Computed values

| Crystal | Symmetry | Case | measured | Theory | Remark | Result |
|---|---|---|---|---|---|---|
| Ni₇Ge₂Si₂ | P3m1, trigonal | - | - | PET-OMat-S (machine-learned potential) | - | shear modulus (Hill average) 41.21 GPa; Young's modulus (Hill average) 114.6 GPa; elastic constant C11 281.4 GPa; elastic constant C12 183.1 GPa; elastic constant C13 101.6 GPa; elastic constant C33 257.0 GPa |
| Ga5As3Sb2 | Cm | -3.6% biaxial strain in the (001) plane, other dimensions held | - | DFT-PBEsol | doubtful | mean electron effective mass 0.04 m_e |
| TiAl₂SrO₆ | R32, rhombohedral | - | - | DFT-PBEsol | - | hole mass (harmonic mean over directions) 1.349 m_e |
| ZrCe₃O₈ | C2/m, monoclinic | at 5 GPa | - | DFT-PBEsol | without LO-TO splitting | highest zone-center phonon frequency 594 cm-1 |
| cubic AlLaO₃ | Pm-3m, cubic | -1.5% biaxial strain in the (110) plane | unstrained AlLaO3 (perovskite, R-3c): band gap 5.6 eV | HSE06@PBE | - | computed smallest direct gap 5.147 eV |
| Cr₈GeSi₁₃ | Cm, monoclinic | - | - | DFT-PBE | - | volume 12.9 Å³/atom |
| NbTiSi₄ | Pmma, orthorhombic | -1.5% biaxial strain in the (001) plane | - | revPBE | - | density of states within about 0.4 eV of the Fermi level 0.356 states/eV per atom |
| orthorhombic MgSiN2 | Pna21 | on the lattice of MnSiN2 | - | DFT (LDA) | - | mean electron effective mass 0.38 m_e |
| In3GaSe3S | P3m1 | - | - | r²SCAN+D4 | - | hole mass (harmonic mean over directions) 0.250 m_e |
| Tl₂CuSr₂O₆ | Cmce, orthorhombic | - | - | DFT-PBEsol | - | volume 14.3 Å³/atom |
| Pd₄Pt | R-3m, rhombohedral | - | - | DFT-PBEsol | - | computed band gap 0.00 eV |
| fluorite-type SnO₂ | - | - | - | MACE-MPA-0 (machine-learned potential) | - | lowest optical phonon at the zone centre (negative if imaginary) 319.9 cm⁻¹ |
| MnCl2 | - | sheet | - | DFT-PBE | - | hole mass (harmonic mean over directions) 1.118 m_e; mean in-plane Young's modulus of the sheet 30.40 N/m; largest spin moment on one atom 4.463 μB |
| AgAlTe2 | I-42d | +2.25% biaxial strain in the (001) plane | - | SevenNet-l3i5+D3(BJ) (machine-learned potential) | - | energy relative to the unstrained cell 3.011 meV/atom; mean in-plane stress, positive in tension 0.716 GPa |
| SnS2 | Fd-3m | - | - | revTPSS | - | volume 23.5 Å³/atom |
| Sn₂Cu₅Ag₄Sb | Cm, monoclinic | - | - | PET-MAD-S 1.6 (machine-learned potential) | doubtful: it relaxed to a cell whose proportions differ from the given one's by over 8% | formation energy 0.12 eV/atom |
| AlN | Fm-3m, cubic | +2% biaxial strain in the (111) plane | unstrained AlN (hexagonal): band gap 6.2 eV (300 K, direct) | HSE06@PBE | - | computed band gap 5.36 eV |
| WMoS₂Se₂ | P3m1, trigonal | - | - | PBE+D3(BJ) | - | formation energy -0.80 eV/atom |
| ZrHfSr₂O₆ | P4/mbm, tetragonal | - | - | DFT-PBE | doubtful: it includes the strain energy of another functional's geometry | energy relative to the I4/m order -0.053 meV/atom |
| ZrHfCa₂O₆ | P4/mmm, tetragonal | on the lattice of Sr2HfZrO6 | - | HSE06@PBE | - | computed band gap 5.30 eV |
| Al₃YLa₂O₉ | Cmmm, orthorhombic | - | - | DFT (r2SCAN) | - | mean electron effective mass 0.53 m_e |
| TiBi₂CuO₆ | P4mm, tetragonal | - | - | DFT (LDA) | - | density of states within about 0.2 eV of the Fermi level 0.306 states/eV per atom; spin polarisation near the Fermi level -82.82 %; largest spin moment on one atom 0.564 μB |
| TiHfSe₄ | P-3m1, trigonal | - | - | r²SCAN+D3(BJ) | - | lattice constant a 3.653 Å; lattice constant c 12.20 Å; density 6.386 g/cm³; mean distance to the nearest neighbour 2.608 Å; shortest distance from Se to its first shell of neighbours 2.573 Å; longest distance from Se to its first shell of neighbours 2.643 Å |
| ZnMg₂O₃ | P-3m1, trigonal | +1.6% uniaxial strain along [1-100] | - | DFT (r2SCAN) | - | volume 9.5 Å³/atom |